Ta at the Σ3 (111)[1-10] symmetric tilt grain boundary in bcc W, substituting for W 2.9 Å from the boundary plane, one solute atom per 0.70 nm²
functional: r²SCAN
remark: this method missed its lab check
solute segregation energy, referenced to a substitutional site in bulk W (negative values favour segregation): 0.07 eV